With ωB97X-D3(BJ), we obtain for gaseous MoO2(CH3)F a dipole moment μ of 2.54 D.
Calculations on gaseous Ru(C4H6)(CO) (name: (butadiene)(carbonyl)ruthenium) with ωB97M-V without VV10//ωB97X-D3(BJ) yield a μ of 2.93 D.
Calculations on an isolated pair of neutral K and Ba atoms (lowest electronic state found, positive if the Ba end is positive) with scalar-relativistic r²SCAN yield a dipole moment function μ(R) at R = 2 Å of -1.22 D, a dipole moment function μ(R) at R = 2.2 Å of -0.90 D, a dipole moment function μ(R) at R = 2.4 Å of -0.95 D, a dipole moment function μ(R) at R = 2.6 Å of -1.21 D, a dipole moment function μ(R) at R = 2.8 Å of -1.54 D and a dipole moment function μ(R) at R = 3 Å of -1.87 D.
With PBE0-D3(BJ), we obtain for gaseous HfCl3(SH) an electric dipole moment of 0.62 D, a HOMO energy level of -8.25 eV, a calculated HOMO/LUMO gap, ΔE_H-L of 5.99 eV, a ZPE correction to the electronic energy of 31.7 kJ mol⁻¹, a S° at T = 298 K of 406 J/(mol K) and a harmonic IR peak position of the most intense band of 393 cm^-1.
With ωB97M-V without VV10//ωB97X-D3(BJ), we obtain for gaseous Si(OMe)3(StBu) (name: (tert-butanethiolato)trimethoxysilane) a μ of 0.78 D.
With ωB97M-V without VV10//ωB97X-D3(BJ), we obtain for gaseous SnMe2(vinyl) (name: dimethyl(vinyl)tin) a μ of 0.31 D.
With rev-vdW-DF2, we obtain for gaseous In(CH2SiMe3)3 (CH2SiMe3 has SMILES C[Si](C)(C)[CH2-]) (from the crystal with space group P-1, 2 formula units per primitive cell) a dipole moment μ of 0.61 D, a lowest harmonic wavenumber of 30 cm^-1 and an average In-C bond distance of 2.189 Å.
With PBE0-D3(BJ), we obtain for gaseous [MnCl2]2 (remark: a ground state's spin is unsure) an electric dipole moment of 0.02 D, a HOMO energy level of -8.27 eV, a calculated HOMO/LUMO gap, ΔE_H-L of 5.69 eV, a ZPE correction to the electronic energy of 13.9 kJ mol⁻¹, a S° at T = 298 K of 420 J/(mol K) and a harmonic IR peak position of the most intense band of 420 cm^-1.
Calculations on gaseous Mo(NMe2)4 with PBE0-D3(BJ) yield an electric dipole moment of 0.00 D, a HOMO energy level of -3.98 eV, a calculated HOMO/LUMO gap, ΔE_H-L of 3.64 eV, a ZPE correction to the electronic energy of 857.1 kJ mol⁻¹, a S° at T = 298 K of 585 J/(mol K) and a harmonic IR peak position of the most intense band of 2972 cm^-1.
With PBE0-D3(BJ), we obtain for gaseous [AlH2Cl]2 an electric dipole moment of 1.44 D, a HOMO energy level of -8.87 eV, a calculated HOMO/LUMO gap, ΔE_H-L of 7.85 eV, a ZPE correction to the electronic energy of 86.7 kJ mol⁻¹, a S° at T = 298 K of 357 J/(mol K) and a harmonic IR peak position of the most intense band of 1602 cm^-1.
Calculations on gaseous SnF2(NH2) (name: amidodifluorotin) with ωB97M-V without VV10//ωB97X-D3(BJ) yield a μ of 4.60 D.
With PBE0-D3(BJ), we obtain for gaseous CuCp(NCMe) (NCMe: acetonitrile) an electric dipole moment of 7.48 D, a HOMO energy level of -5.16 eV, a calculated HOMO/LUMO gap, ΔE_H-L of 4.50 eV, a ZPE correction to the electronic energy of 340.9 kJ mol⁻¹, a S° at T = 298 K of 401 J/(mol K) and a harmonic IR peak position of the most intense band of 780 cm^-1.